r2SCAN predicts that Ti5Ru (No. 123) has a width of the hyperbolic range of photon energy of 0.00 eV, a chroma C* of 2, a lightness L* of 77, a redness a* of -1, a yellowness b* of -2 and a least plasma energy over polarisations of 2.85 eV.
PBEsol+DMFT at 600 K with no U on the anions predicts that CaCoSi2O6 pyroxene has a photon energy at which an insulator's absorption reaches 5 per μm by DMFT of 5.5 eV, an absorption coefficient at 633 nm by DMFT of 0.0 per μm, a reflectance at 633 nm by DMFT of 8 %, a gap of the paramagnet in DMFT's optics of 3.5 eV and a solar absorptance of an insulator's 200 nm film by DMFT of 0.00 %.